{"formula": "GaInNSb", "sg": "Pmc2_1", "case": "under uniaxial strain of -2% in the [001] direction", "xc": "DFT-LDA", "V/N [A^3/atom]": 20.6}
{"formula": "BaO9Ru3Sr2", "sg": "P4/mmm", "xc": "GGA-PBEsol", "V/N [A^3/atom]": 12.2}